First-principles data

When the reaction O-SiHMe2* + O3 → O-SiMe2(OOOH)* (oxidant's insertion; following O-H* + SiH2Me2 → O-SiHMe2* + H2; the grafted Si is bonded to one O of the surface) on α-cristobalite SiO₂(101) terminated by 4.9 non-geminal single silanol groups per nm² (slab model with a 1.63 nm² lateral cell) is calculated with transition-state theory on HSE06-D3(BJ)//r2SCAN+rVV10 (remark: not checked against measurements; one determinant describes ozone poorly), the log k (base 10, s⁻¹) referenced to the adsorbed state, T = 300 °C is 10.6 and the log k (base 10, s⁻¹) referenced to the adsorbed state, T = 400 °C is 10.8.